{"formula": "Mo", "sg": "Im-3m", "case": "free-standing 0.67 nm thick (110) film, 3 atomic layers, with 7.1 H atoms/nm² adsorbed in an ordered layer on the top face, 300 K, current along [001]", "xc": "PBEsol on rescaled r2SCAN geometries", "remark": "not checked against measurements", "ballistic conductance divided by width (Gb/W) [G₀/nm]": 10.8, "ballistic conductance per unit area [×10¹⁵ S/m²]": 1.27, "bulk-normalized ballistic conductance per area": 0.965, "relative conductivity σ/σ_bulk (constant-τ approximation, same τ for both)": 0.642, "ballistic conductance ratio G/G_clean (same crystallographic direction)": 0.816}
{"formula": "β-Si3N4(0001) with 6.0 OH and 6.0 NH per nm²", "case": "reaction O-H* + HfCp2Me2 → O-Hf(C5H5)2Me* + CH4 (HfCp2Me2 = bis(cyclopentadienyl)dimethylhafnium), 1.50 nm² cell, gas at 10 Pa", "xc": "transition-state theory on r2SCAN+rVV10", "remark": "not checked against measurements; the slab has a lower form", "kB T² d ln k_des/dT for the gaseous product at 250 °C [eV]": 0.09, "log10 of the prefactor of desorption of the gaseous product in s⁻¹ at 250 °C": 13.2, "log10 of the desorption rate constant of the gaseous product in s⁻¹ at 250 °C": 12.4}
{"formula": "amorphous Ga-Zn oxide (Ga:Zn = 1:1)", "case": "O atom (neighbours Ga at 1.82 Å (which has 4 O), Zn at 1.92 Å (4 O), Zn at 1.97 Å (4 O); 2.42 Å from the defect) at interstitial H (charge 0; as H on metal; nearest metals Zn at 1.8 Å, Zn at 1.9 Å, Zn at 2.2 Å, Zn at 2.6 Å and Zn at 2.8 Å)", "xc": "LAK on r2SCAN geometries", "remark": "a learned potential made the glass; the structure isn't a minimum in HSE06; this form is never the stable one in HSE06", "integrated s spin density within the atom's PAW sphere [electrons]": 0.005, "p-projected spin density integrated over the atomic PAW sphere [electrons]": 0.100}
{"formula": "O vacancy close to the interface of polar 4H-SiC surfaces with nitrided SiO2", "case": "3.9 Å inside amorphous SiO2 from interface 1 between nitrided SiO2 and the (0001) Si face of 4H-SiC, 2-fold Si-coordinated site", "xc": "HSE06", "remark": "one site in one model; one charge is only metastable; this method missed its lab check; includes rebonding", "ΔQ between the relaxed geometries of charge states +1 and 0 [amu^½ Å]": 7.3}
{"formula": "H-atom loss on electron ionization of gaseous C2H5F (products: CH3CHF⁺ + H + 2 e⁻)", "case": "parent molecule: fluoroethane", "xc": "PBE0-D3(BJ)//ωB97X-D3(BJ)", "thermodynamic energy threshold E_thr at 0 K [eV]": 11.92}
{"formula": "low-density a-InGaZnO4 model with ρ = 5.24 g·cm⁻³", "case": "Ga atom (bonded to 5 O; 3.71 Å from the defect) at interstitial H (charge +1; as a hydroxyl; nearest metals In at 2.6 Å, Zn at 2.6 Å, Ga at 2.7 Å, In at 2.8 Å and Zn at 2.8 Å)", "xc": "r2SCAN", "remark": "such values missed their lab check; a learned potential made the glass", "C_Q(⁷¹Ga) [MHz]": 9.6, "EFG tensor asymmetry": 0.82}
{"formula": "monoclinic HfO2", "sg": "P21/c", "case": "B on Hf's site, charge 0, spin 1/2, about C1 symmetry, nucleus: O with 3 Hf at 2.08 to 2.19 Å and 1 O at 2.19 Å, 2.19 Å from the atom with the most spin", "xc": "r2SCAN on HSE06 geometries", "electric quadrupole interaction constant eQV_zz/h of O-17 [MHz]": -5.37, "Voronoi spin population of the atom [electrons]": 0.312}
{"formula": "gas-phase reaction AlCl3(CO) → AlCl3 + CO", "xc": "ωB97M-V//PBE0-D3(BJ)", "remark": "this method missed its lab check", "bond strength as the dissociation enthalpy at T = 298 K [kJ mol⁻¹]": 45.3, "free energy change ΔG for the reaction at 298 K, 1 bar [kJ mol⁻¹]": 5, "free energy change ΔG for the reaction at 500 K, 1 bar [kJ mol⁻¹]": -24, "free energy change ΔG for the reaction at 700 K, 1 bar [kJ mol⁻¹]": -52}